DFT results

Fr2 H4 Ni1 in I4/mmm, 1.5 GPa by r2SCAN meta-GGA -> calculated Eg^dir 1.443 eV